r2SCAN+rVV10 gives Be₃As₂ (Ia3̄) a formation energy of -0.1 eV per atom.
r2SCAN+rVV10 predicts that ThSnTe (P4/nmm) has a volume per atom of 30 A^3/atom.
r²SCAN gives the (201) ZnGa₂Ge₃Te₂ surface (C2) a surface energy σ of 0.5 J m-2.
RPBE predicts that the (100) surface of BaPd5As2 (Immm) has a surface energy σ of 0.5 J m-2.
r2SCAN's bands and phonons, by Fröhlich's formula predicts that defect chalcopyrite ZnGa2Se4 (I-4) has a Fröhlich polaron coupling constant for the carrier type with stronger coupling, using phonons from r2SCAN of 0.8.
optB86b-vdW predicts that BiAl₁₅As₁₆S₄₈ (Cm) has a volume per atom of 22 A^3/atom.
r²SCAN gives RbFe₂P₂ (I4/mmm) a volume per atom of 21 A^3/atom.
HSE predicts that ZnAlSbTe (Pmn2₁) has a net magnetization of 0.0 μB/atom.